crystal & space group & functional & result \\
\hline
Ra2FeSbO6 & Fm-3m & HSE06 & size of the largest magnetic moment inside any iron atomic sphere 4.08 Bohr magnetons \\
Ti₂Ni₃Te₃O₁₆ & Cm & HSE06 & size of the largest magnetic moment inside any nickel atomic sphere 1.71 Bohr magnetons \\